{"formula": "La2TaNbN4O2", "sg": "No. 6", "case": "constrained to the Y2TaNbN4O2 lattice", "xc": "r²SCAN", "hole eff. mass (directional harmonic avg.) [m_0]": 1.229}
{"formula": "C6H6BrN", "sg": "No. 11", "xc": "LDA", "remark": "doubtful", "hole eff. mass (directional harmonic avg.) [m_0]": 5.117}
{"formula": "AlBNP", "sg": "No. 12", "case": "at 5 gigapascals", "xc": "LDA", "hole eff. mass (directional harmonic avg.) [m_0]": 0.553}
{"formula": "InIrF6", "sg": "No. 148", "xc": "N12-SX", "remark": "doubtful", "hole eff. mass (directional harmonic avg.) [m_0]": 7.054}
{"formula": "Al4CO4", "sg": "Cmc21", "case": "+1.5% uniaxial strain along [001]", "xc": "PBEsol", "remark": "doubtful", "hole eff. mass (directional harmonic avg.) [m_0]": 5.841}
{"formula": "Cs2TaOBr5", "sg": "No. 107", "xc": "TASK", "hole eff. mass (directional harmonic avg.) [m_0]": 1.806}
{"formula": "CdZn4Se3Te2", "sg": "No. 8", "case": "biaxially strained by +0.8% in the (001) plane", "xc": "HSE06", "remark": "doubtful", "hole eff. mass (directional harmonic avg.) [m_0]": 0.298}
{"formula": "C9H6AuClN3PS3", "sg": "No. 2", "case": "at 4 gigapascals", "xc": "M11-L", "hole eff. mass (directional harmonic avg.) [m_0]": 1.710}
{"formula": "C6H4F8N2O6", "sg": "P-1", "case": "-1.5% uniaxial strain along [100], other dimensions held", "xc": "r²SCAN+D3(BJ)", "remark": "doubtful", "hole eff. mass (directional harmonic avg.) [m_0]": 5.750}
{"formula": "beta-Al2TiO5", "case": "under uniaxial strain of +2% in the [001] direction, other dimensions fixed", "xc": "vdW-DF2", "hole eff. mass (directional harmonic avg.) [m_0]": 1.116}
{"formula": "Ba3NiO4", "sg": "No. 167", "xc": "PBEsol", "remark": "doubtful", "hole eff. mass (directional harmonic avg.) [m_0]": 3.995}
{"formula": "Sc4In3N7", "sg": "I4/mmm", "xc": "r²SCAN", "hole eff. mass (directional harmonic avg.) [m_0]": 0.505}
{"formula": "AgZn2GaS4", "sg": "Aem2", "xc": "r²SCAN-L", "remark": "doubtful", "hole eff. mass (directional harmonic avg.) [m_0]": 0.989}
{"formula": "Al4As3Sb", "sg": "R3m", "xc": "N12", "hole eff. mass (directional harmonic avg.) [m_0]": 0.258}
{"formula": "La2NiZnO6", "sg": "C2/m", "xc": "r²SCAN", "remark": "doubtful", "hole eff. mass (directional harmonic avg.) [m_0]": 1.145}
{"formula": "SnPtS2Se2", "sg": "No. 6", "xc": "LDA", "hole eff. mass (directional harmonic avg.) [m_0]": 0.573}